First-principles data

With RPBE//rev-vdW-DF2, we obtain for CH3C(C)C(C)(CH3)O adsorbed on Ru(0001) (remark: the same calculation in rev-vdW-DF2 missed its lab check) a formation energy referenced to gas-phase CH4, H2O and H2 of 7.58 eV.
With r2SCAN meta-GGA, we obtain for the 10 non-hydroxyl O atoms (those within 4 Å of the defect) at interstitial H (charge -1; as a hydroxyl; nearest metals Zn at 2.4 Å, Zn at 2.4 Å, Ga at 2.7 Å, In at 3.0 Å and Zn at 3.4 Å) in InGaZnO4 (amorphous, low density, 5.24 g/cm³) (remark: not checked against measurements; a learned potential made the glass; metals trap two of the electrons, and in HSE06 such forms are almost never as stable as charge +1; includes a lasting rearrangement of the glass; without the cell's charged background, about 0.2 eV higher per unit of positive charge) an average initial-state O 1s core-level binding energy shift relative to the same atoms in the defect-free structure of -0.24 eV.